Calculated properties

Cs2TiS3 (space group Cmcm) was studied in r2SCAN meta-GGA, where its magnetic moment equals 0.00 μB/atom.
simple cubic barium bismuthate was studied in r2SCAN meta-GGA, where its magnetic moment equals 0.00 μB/atom.
YSbO3 (space group P2_1/c, #14) was studied in r2SCAN+rVV10, where its magnetic moment equals 0.00 μB/atom.
Within r2SCAN meta-GGA, LuTiNbO6 (space group P3, #143) is found to have a magnetic moment of 0.00 μB/atom.